First-principles data

Compound & Case & Functional & Remark & Net Ru growth per cycle (100 °C) [atoms/nm²] \\
\hline
thermal ALD of Ru on Ru(0001) from Ru(C6H6)(tmm), then H2 & doses: 10 Pa for 2 s then 100 Pa for 10 s, with 5 s purges, tmm: trimethylenemethane & a mean-field microkinetic model on r2SCAN+rVV10//rev-vdW-DF2 (worse than guessing on published processes) & this model missed its lab check; the model has no sink for the precursor's carbon, so any that stays limits growth; no growth of Ru, with solid C favoured; that may be false, as this functional puts deposition too far uphill; not yet steady & 0.0056 \\